the reaction Ir(MeCp)(cod)* → Ir(MeCp)* + cod* on Ir(111) precovered with 3.7 NH per nm², 1.61 nm² cell, cod: 1,5-cyclooctadiene / rev-vdW-DF2 (remark: this method missed its lab check on clean surfaces' barriers; the layer has a lower arrangement that the search missed; the layer rearranges into a higher form than its reference, and a lower one may exist; the search may have missed a lower arrangement of the layer; the path may rise further; only an estimate, as no saddle converged) / activation barrier from the adsorbed reactant: 2.59 eV / energy of the transition state relative to the gas-phase reactant: 1.53 eV
reaction Ru(cymene)(tmm)* → Ru(cymene)* + tmm* on Ru(0001) precovered with 7.5 CO per nm², 1.59 nm² cell, cymene: p-cymene, tmm: trimethylenemethane / RPBE//rev-vdW-DF2 (remark: the path may rise further; only an estimate, as no saddle converged; the reactant is unbound in this method, so this means little) / activation barrier from the adsorbed reactant: 1.86 eV
the reaction MoO2(acac)2* → MoO(acac)2* + O* on Mo(110) precovered with 1.1 acac per nm², 1.75 nm² cell, acac: acetylacetonate / rev-vdW-DF2 (remark: this method missed its lab check on clean surfaces' barriers; the program warned about an electronic state; the saddle has no imaginary mode on a rigid slab; the search may have missed a lower arrangement of the layer) / activation barrier from the adsorbed reactant: 0.43 eV
the reaction CCCHCHCHCC* → CCHCHCHCC* + C* on Rh(100) / optB88-vdW//rev-vdW-DF2 (remark: the same calculation in rev-vdW-DF2 missed its lab check; the barrier may be far too high, as the path may not begin at the reactant's lowest pose) / activation barrier from the adsorbed reactant: 1.43 eV
reaction H2* → 2 H* on Al-terminated θ-CuAl2(001) precovered with 7.5 I per nm², periodic surface cell of 1.46 square nanometres / optB88-vdW//rev-vdW-DF2 (remark: the same calculation in rev-vdW-DF2 missed its lab check on clean surfaces' barriers; the surface itself rearranges; the layer rearranges into a higher form than its reference, and a lower one may exist; may include a further rebuilding of the surface) / activation barrier from the adsorbed reactant: 1.33 eV / reverse activation barrier from the separately adsorbed products: 1.02 eV / energy of the transition state relative to the gas-phase reactant: 1.24 eV / energy of the transition state less that on the clean surface, both relative to the gas: 0.63 eV
surface reaction Si₂Cl₆* → SiCl₂SiCl₃* + Cl* on silicon-terminated tetragonal MoSi₂(112) precovered with 2.4 (CH₃)₃CN/nm², periodic surface cell of 1.65 square nanometres / optB88-vdW//rev-vdW-DF2 (remark: the same calculation in rev-vdW-DF2 missed its lab check on clean surfaces' barriers; the barrier may be too low, as DFT didn't follow the whole path) / activation barrier from the adsorbed reactant: 0.59 eV / energy of the transition state relative to the gas-phase reactant: -0.14 eV
surface reaction Al(CH₃CH(CH₂)CH₃)F₂(ads) → AlF₂(ads) + CH₃CH(CH₂)CH₃(ads) on RuAl(110), Al/Ru-terminated / optB88-vdW//rev-vdW-DF2 (remark: the same calculation in rev-vdW-DF2 missed its lab check) / activation barrier from the adsorbed reactant: 0.17 eV / energy of the transition state relative to the gas-phase reactant: -1.73 eV